Computed values

* the reaction Ru(hfac)2(CO)2* → Ru(CF3C(O)CC(CF3)O)(hfac)(CO)2* + H* on Ru(0001) precovered with 3.8 CO per nm², 1.59 nm² cell, hfac: hexafluoroacetylacetonate: rev-vdW-DF2 (remark: the barrier may be too high, as the path starts above the reactants' lowest state) carbon-hydrogen distance in the activated complex (bond being broken) 1.68 Å, imaginary frequency of the transition state (magnitude, rigid slab) 910 1/cm, Bader charge on the adsorbate in the transition state (net) -1.81 e, ΔZPE‡ (forward) -0.19 eV